We ran r2SCAN on La15RuO16Se4S8 (space group Pmm2, #25) and found that its density is 5.57 g/cm³, its energy above competing phases is 94 meV/atom and its cohesive energy is 6.24 eV/atom.
We ran r2SCAN on Te16O33 (space group P1) and found that its electronic permittivity by r2SCAN is 4.79.
When Mg2Cr3N5 (space group Cmc21, #36) is calculated with r2SCAN, the shear modulus is 55 GPa and the Young's modulus is 148 GPa.
When high-temperature Na2Ti3Cl8 is calculated with r2SCAN+U (remark: the magnetic order is undecided), the largest atomic moment is 1.57 μB, the magnetisation is 0.07 T and the lead of parallel spins over the best other order is -17 meV per magnetic atom.
When In2Ga7Te9 (space group C2/m, #12) is calculated with r2SCAN+rVV10, the computed band gap is 1.42 eV.
We ran r2SCAN on a (100)-oriented Zr4Pt5Sn4 surface (space group P-43m, #215) and found that its surface energy is 1.57 J/m².
We ran r2SCAN on cubic ZnTe and found that its electronic permittivity by r2SCAN is 7.84. When it is measured, the electronic permittivity is 7.28 (300 K).
When a (001)-oriented K2Cr4O13 surface (space group P21/c, #14) (NSP calculation) is calculated with r2SCAN, the surface energy is 0.20 J/m².
We ran the study of doping limits (r2SCAN+rVV10, against HSE06's band edges) on SrCa3Se4 (space group R-3m) and found that its n-type doping limit below the conduction-band bottom is -1.24 eV, its p-type doping limit above the valence-band top is -0.58 eV and its higher doping limit is -0.58 eV.
When AcThB4C2 (space group R-3m, #166) is calculated with r2SCAN, the magnetic moment is 0.00 μB per atom.
When interstitial H in NaAlTe2 (space group I4/mcm) is calculated with r2SCAN+rVV10, the binding energy of one added H atom is -1.49 eV, the volume that one added H atom takes up is 46.5 Å³ and the change of the cell's net moment with one H atom added is 1 μB.
We ran r2SCAN on Mn2FeAlC (space group P4/mmm, #123) and found that its volume is 11.9 Å³ per atom.